Calculated properties

crystal	space group	system	method	remark	result
amorphous Ga2O3	-	O atom (bonded to 3 Ga at 1.86 to 2.00 Å), defect-free, quenched sample 7	DFT (r2SCAN)	such values missed their lab check; a learned potential made the glass	NQCC C_Q for ¹⁷O 6.30 MHz; ηQ 0.49
the reaction HCOOH* → COOH* + H* on Ru(0001) precovered with 1.3 (Cp) per nm²	-	1.59 nm² cell	r²SCAN+rVV10//rev-vdW-DF2	not checked against measurements	ΔE_rxn (species adsorbed separately) -0.98 eV
SiH2(NEt2)2 adsorbed on Ge(100)-(2×1), with one H on each dimer atom	-	0.39 intact molecules per nm²	RPBE-D3//r²SCAN+rVV10	not checked against measurements	ΔE_ads (negative means binding) -0.54 eV
hydroxylated cubic bixbyite In2O3(111) at a bridging OH coverage of 3.4 per nm²	-	band of the O-H stretch of weakly hydrogen-bonded OH bonded to three In (one mode per cell) at the reacting site after the step O-H* + HfCl4 → O-HfCl3* + HCl, cell covering 1.8 square nanometres	DFT-PBEsol	the product may have lower forms	avg. bond length (stretching bonds) 0.988 Å
monoclinic Al7BN8	Cm, No. 8	interstitial Ar atom (Ar(i)), atomically ordered alloy	DFT (r2SCAN)	the guest may have taken a host atom's site	Bader charge of the Ar atom in charge state +3 -0.13 e; Bader charge of the Ar atom in charge state +2 -0.13 e
amorphous SiO2 with 4.1 OH per nm²	-	reaction O-H* + O-VCl3* → (O)2VCl2* + HCl (later ligand exchange; following O-H* + VCl4 → O-VCl3* + HCl; the grafted V is bonded to one O and one OH of the surface), 1.45 nm² cell	rev-vdW-DF2//r²SCAN+rVV10	not checked against measurements; one patch of a glass that a learned potential made	ΔE to the non-interacting products (reaction energy) 0.62 eV; reaction energy with products still adsorbed 0.32 eV; energy cost of desorbing the gaseous product from the surface 0.30 eV
GaAlSb2	P-4m2	As on Ga's site, an ordered alloy, with the pure elements as reservoirs	r²SCAN+rVV10 with HSE06 band edges	not checked against measurements	formation energy (EF = Eg/2) 1.68 eV; lowest-formation-energy charge state at midgap 0.00 e
additional C atom in a-W4N	-	mean over cells, migration-limiting transition state of the easiest endless route	DFT (r2SCAN)	a learned potential made the glass	minimum C–host separation 1.96 Å; number of host atoms coordinating C 5
I-covered Si(111) at 11.7 I atoms/nm², starting from the clean (2×2) reconstruction with adatoms and rest atoms	-	reaction 1/2 I2(g) → I(surface), simulation cell with a 1.53 nm² cross-section parallel to the surface	r²SCAN+rVV10	this method missed its lab check on metals; a rebuilt layer, which a real surface needn't reach	avg. reaction energy, zero to current coverage -1.16 eV; mean reaction energy between 10.4 nm⁻² and this coverage -0.14 eV
wurtzite ZnO	P63mc	interstitial Na, charge +1, no free-carrier scattering, 1e20 defects/cm³, averaged over directions	r²SCAN + T-matrix and Boltzmann transport	this method missed its lab check on dopants that give free carriers; the defect's scattering is probably a little low	κL at 200 K 50.3 W m-1 K-1; κL at 400 K 25.1 W m-1 K-1; κL at 600 K 16.4 W m-1 K-1
3C-SiC	F-43m	vanadium (V, which isn't a vacancy) on Si's site, 3C polytype, charge -1, spin 1, about Td symmetry, nucleus: Si with 4 C at 1.85 to 1.90 Å, 3.09 Å from the atom with the most spin, mean of 12 alike	DD-PBE0 on HSE06 geometries	the isotropic part lacks core polarization	A_iso(²⁹Si) -16.3 MHz; A_dip(²⁹Si) (A∥ = A_iso + 2A_dip) -0.82 MHz
a 5-atom Mg cluster on Ti(0001)	-	lowest form found, unreacted with the surface	RPBE	the same calculation in r2SCAN+rVV10 missed its lab check; a larger cell may hold a lower, longer shape; the slab's magnetism may be an artefact	energy gain per atom on clustering of isolated adatoms (positive if clustering is favorable) -0.02 eV; E_(N−1) + E1 − EN (adsorbed clusters and isolated adatom) -0.05 eV; E_form per atom (vs. bulk metal) -0.28 eV; energy released per atom on forming the adsorbed cluster from free gas-phase atoms (positive if exothermic) 1.62 eV; energy cost of dividing into two surface-bound clusters with 3 and 2 atoms -0.01 eV
individual Zr atom on the (110) surface of Al	-	-	transition-state theory on PBEsol with r²SCAN+rVV10's prefactor	the same calculation in r2SCAN+rVV10 missed its lab check on barriers; the adatom is metastable, as it's lower once it enters or rearranges the surface	hop frequency per pathway in the second easiest direction at 25 °C 2.6e-23 s⁻¹; hop frequency per pathway in the second easiest direction at 100 °C 2.9e-16 s⁻¹; hop frequency per pathway in the second easiest direction at 250 °C 3.2e-08 s⁻¹; hop frequency per pathway in the second easiest direction at 400 °C 0.00094 s⁻¹
substitutional point defect Ru_B in an unsupported h-BN monolayer	-	-	hybrid DFT (HSE06)	depends on the cell's size; a hybrid suits the metal reservoir poorly; not checked against measurements	neutral formation energy referenced to hcp Ru and α-B 7.29 eV
wurtzite AlN	P63mc	Sr on Al's site, charge +2, spin 3/2, about Cs symmetry, nucleus: Al with 4 N at 1.84 to 1.91 Å, 1.91 Å from the atom with the most spin, mean of 4 alike	hybrid DFT (HSE06)	the ground state is unsure; the sign means little, as η is near 1	²⁷Al nuclear quadrupole coupling constant (NQCC) -6.62 MHz; quadrupolar asymmetry parameter ηQ 0.99
elementary step *SiH3Cl → *SiH2Cl + *H on Si-terminated C54-TiSi2(111) in the presence of 4.4 preadsorbed CH3CH(CH3)O per nm²	-	1.36 nm² of surface per periodic cell	optB88-vdW//rev-vdW-DF2	the same calculation in rev-vdW-DF2 missed its lab check on clean surfaces' barriers; the layer has a lower arrangement that the search missed; the surface itself rearranges; counts from the reactant's rearranged layer; the top may be too high, as its layer is in a higher form than the reactant's; the search may have missed a lower arrangement of the layer; any barrier to entering the layer is left out	transition-state level on the energy profile, with the gas-phase reactant as zero 0.32 eV
gas-phase protolysis Ru(MeCp)2 + N2H4 → Ru(NH2NH)(MeCp) + MeCpH	-	MeCpH: 1-methylcyclopentadiene	ωB97X-D3(BJ)	-	entropy of activation at 298 K and 1 bar (singlet pathway, from separated reactants) -171.2 J/(mol K); ZPE(TS) − ΣZPE(isolated reactants) for the singlet path -9.8 kJ mol⁻¹
interstitial H in the Al2O3/Ge(001) interface region	-	0.9 Å into the amorphous Al2O3 from interface 1, the upper (001) face of Ge against Al2O3, bonded to 1 O at charge +1, bonded to 1 O at charge -1	HISS	one site in one model; includes a wider rearrangement of the stack; the H stays a proton, with its electrons on the stack's own atoms; the same calculation in HSE06 missed its lab check	effective correlation energy U for defect charge q = 0 -0.41 eV
hexagonal Ta2AlC	P6_3/mmc, No. 194	vacancy-assisted vanadium migration, on the Al sublattice, in a pair with one Al vacancy	RPBE on r²SCAN geometries	-	magnetic moment of V in the lowest-energy state 0 μ_B
Ni-substituted Al site at the metastable RuAl(110)–O-terminal α-quartz SiO2(0001) coincidence-lattice interface	-	1 solute per 1.26 nm², 10:6 surface unit cell match, twist angle 0°, SiO2 strain 1.1% and -1%	DFT (r2SCAN)	not checked against measurements; an idealized interface, with no sites tried inside the SiO2; the partner has distorted; the clean interface may be only metastable; the host has moments that may be an artifact; the interface was relaxed in a higher electronic state	ΔE_seg for the lowest-energy segregation site, bulk RuAl substitutional reference (negative = attractive) -0.28 eV
ZrO2 (polar orthorhombic, No. 29) doped with Mg and Nb on 6.25% and 12.5% of the cation sites respectively	-	stress-free, single Zr26Nb4Mg2O64 special quasirandom structure, collective polarization reversal through the nonpolar tetragonal intermediate	DFT (r2SCAN)	not checked against measurements	transition-state energy for polarization switching, relative to the initial polar state 27.9 meV per formula unit; energy of the switched state relative to the initial state, with the dopant sites unchanged -8.0 meV per formula unit; Ps along c (ΔP/2) 49.0 μC cm⁻²
ZnO:Ca (25 cat%), layered hexagonal structure with the layers fixed flat	-	on a wurtzite-phase (0001) template at +2% epitaxial strain, single quasirandom Zn36Ca12O48 supercell	DFT-PBEsol	not checked against measurements	energy relative to the wz film 99.5 meV per formula unit
interstitial C near SiO2 on the (0001)/(000-1) faces of 4H-SiC, model 3	-	interface 2, 4H-SiC C face (000-1) against amorphous SiO2, 0.6 Å into the SiO2, coordinated by 1 C and 1 O at q = +2, by 1 C, 1 H, 1 O and 1 Si at q = -2	HISS	one site in one model; shallow levels aren't counted; includes a wider rearrangement of the stack; the defect moves or rebonds away from this site	q(EF = E_VBM), 4H-SiC 2 e; equilibrium charge state at EF = EC in 4H-SiC -2 e
Te-site-doped 2H-MoTe2 (P63/mmc) with an atomic ratio P/(Te + P) of 1.56% (4.1×10²⁰ cm⁻³)	-	layered bulk, neutral dopants in a periodic supercell, undoped r2SCAN+rVV10 lattice parameters, without SOC	TASK on r²SCAN+rVV10 geometries	not checked against measurements; its carriers are neither clearly free nor bound	computed minimum filled-to-empty band gap E_gap of the doped material across the Brillouin-zone sampling points 0.195 eV